Computed values

bare (111)-oriented iridium surface, surface Ir atom (bonded to 9 Ir, and to Si of the adsorbate; 0.1 Å above the adsorbate-free surface's top heavy atom; one of 2 alike) beside the adsorbed product of the step SiMe3* → SiMe2* + Me* (earlier: SiMe3(NMe2) dissociates at its bond to NMe2), adsorbate coverage of 0.98 per nm²
functional: PBEsol ΔSCF on r2SCAN+rVV10 geometries
remark: its lab check passed, but had no case like this; the product may have lower forms
core-level Ir 4f7/2 binding energy (from the Fermi level, calibrated to one measured line): 60.38 eV
core-level Ir 4f7/2 binding-energy shift (relative to the substrate's own line): -0.43 eV